Q: What does r2SCAN+rVV10 give for AlN(101̄0)/ferroelectric orthorhombic HfO₂(100)?
A: The work of separation is 2.35 J/m2, the shortest distance across the interface is 1.79 angstrom and the interface dipole (ID) is -0.60 eV.

Q: What does r2SCAN+rVV10 with HSE06 band edges give for the Sb₂Te(0001)/Ag₅SbS₄(110) interface (remark: this method failed a lab check: a barrier's change between two metals on one substrate)?
A: The n-SBH is -0.04 eV and the p-SBH is 1.52 eV.

Q: What does r2SCAN+rVV10 with HSE06 band edges give for the Ti₂CCl₂–single-layer InSe interface (remark: this method failed a lab check: a barrier's change between two contacts, against spectra)?
A: The n-SBH is 0.856 eV and the p-SBH is 1.556 eV.

Task: estimate the r2SCAN+rVV10 with HSE06 band edges result for a Ba₂TiSi₂O₈(100)/ε-GaSe(0001) junction.
Answer: ΔE_v (Ba₂TiSi₂O₈ relative to GaSe) -2.50 eV and ΔE_c (Ba₂TiSi₂O₈ relative to GaSe) 1.58 eV